Computed values

According to r2SCAN+U+rVV10, wolframite-type NiMoO4 [P2/c] has a ρ of 5.75 g/cm³ and an E$_{compound}$ − E$_{competing}$ phases of -77 meV per atom.

At the r2SCAN level, magnesium gallium phosphide (Mg$_3$Ga$_2$P$_4$) [R$\bar{3}$m, No. 166] shows a ρ of 3.03 g/cm³, an E$_{compound}$ − E$_{competing}$ phases of 234 meV per atom and an energy of cohesion of 3.17 eV per atom.

At the r2SCAN0 level, calcium copper oxide (Ca$_{15}$CuO$_{16}$) [I$\bar{4}$m2, No. 119] shows a ρ of 3.68 g/cm³ and an E$_{compound}$ − E$_{competing}$ phases of 493 meV per atom.

At the r2SCAN level, Sc3AsS3 [I4132] shows a ρ of 3.40 g/cm³ and an energy of cohesion of 5.41 eV per atom.

At the r2SCAN+rVV10 level, Nd2Se2S [Pnma] shows a ρ of 6.16 g/cm³ and an E$_{compound}$ − E$_{competing}$ phases of 29 meV per atom.

According to r2SCAN, LuHf2O5I [P21/c] has a ρ of 8.86 g/cm³, an E$_{compound}$ − E$_{competing}$ phases of 32 meV per atom and an energy of cohesion of 7.09 eV per atom.

At the r2SCAN+U level, Ca2 Cu6 Fe1 O24 Pt7 [P$\bar{1}$, No. 2] shows a ρ of 9.00 g/cm³ and a N(E$_F$) of 0.277 per eV per atom.

According to r2SCAN+rVV10, As1 Cd2 Cs2 I3 [P$\bar{4}$m2, No. 115] has a ρ of 4.95 g/cm³, an E$_{compound}$ − E$_{competing}$ phases of 17 meV per atom and an energy of cohesion of 2.53 eV per atom.

At the r2SCAN level, NdAgO2 [R-3m] shows a ρ of 6.37 g/cm³ and an E$_{compound}$ − E$_{competing}$ phases of 22 meV per atom.

At the r2SCAN level, V5S9 [Cm] shows a ρ of 3.60 g/cm³, an E$_{compound}$ − E$_{competing}$ phases of 41 meV per atom, an energy of cohesion of 4.65 eV per atom and a N(E$_F$) of 0.26 per eV per atom.

According to r2SCAN, zinc beryllium oxide (ZnBeO$_2$) [I$\bar{4}$2d, No. 122] has a ρ of 4.92 g/cm³ and an E$_{compound}$ − E$_{competing}$ phases of 43 meV per atom.

At the r2SCAN level, the Hf-Ir-Zn compound HfIrZn [Cmcm, No. 63] shows a ρ of 14.43 g/cm³, an E$_{compound}$ − E$_{competing}$ phases of -95 meV per atom, an energy of cohesion of 5.81 eV per atom and a N(E$_F$) of 0.34 per eV per atom.